When ordered MnSb0.25As0.75 (space group P-6m2) is calculated with r²SCAN, the shear modulus is 38.1 GPa, the Young's modulus is 95.0 GPa, the Poisson ratio is 0.25, the density is 6.36 g/cm³, the hydrostatic bulk modulus is 62.1 GPa and the universal anisotropy index is 0.40.
We ran r²SCAN on EuMg2Cu9 (space group P63/mmc) and found that its shear modulus is 45.2 GPa, its Young's modulus is 118 GPa, its Poisson ratio is 0.31, its density is 7.36 g/cm³, its hydrostatic bulk modulus is 103 GPa and its universal anisotropy index is 0.05.
In the lab, SiTe2 (CdI2 type, P-3m1) shows a density of 4.39 g/cm³ (pycnometry). When 1T-SiTe2 (space group P-3m1) is calculated with r2SCAN+rVV10, the shear modulus is 11.7 GPa, the Young's modulus is 31.3 GPa, the Poisson ratio is 0.34, the density is 5.62 g/cm³, the hydrostatic bulk modulus is 25.4 GPa and the universal anisotropy index is 2.3.
We ran r²SCAN on In3CrTi4 (space group P4/mmm) and found that its shear modulus is 54.0 GPa, its Young's modulus is 139 GPa, its Poisson ratio is 0.29, its density is 6.87 g/cm³, its hydrostatic bulk modulus is 109 GPa and its universal anisotropy index is 1.4.